## GdCoPb5 (space group P4/mmm), +1% isotropic strain within the (001) plane
DFT-PBEsol results
lattice strain perpendicular to the (001) planes: -0.921 %

## PbHg3S2Se2 (space group Fmm2)
DFT (LDA) results
calculated bandgap energy: 0.7 eV

## Cd3SnS3Se (space group P4/mmm)
DFT-r2SCAN results
electronic density of states near the Fermi level (within about 0.2 eV): 0.140 states/eV per atom

## Cu2HgSnSSe3 (space group Cm)
DFT-r2SCAN results
spectral reflectance at 589 nm: 28.18 %
index of refraction n for 589 nm light: 2.795
589 nm extinction coefficient: 1.079
index of refraction n for 193 nm light: 2.040
193 nm extinction coefficient: 1.658